Formula & Symmetry & Theory & Bulk density of states at the Fermi level [states/(eV atom)] \\
\hline
Ti (titanium) & No. 194 & RPBE on rescaled r2SCAN geometries & 0.956 \\